PBE run on orthorhombic HfZrSi2S2 (Imma) finished: average distance d_avg from Hf to the 9 nearest atoms = 2.747 Å